First-principles data

At the DD-RSH-CAM level, the As interstitial (As(i)) in bixbyite Sc2O3 (remark: the guest may have taken a host atom's site) shows a d_min(As–Sc), q = -3 of 2.36 Å.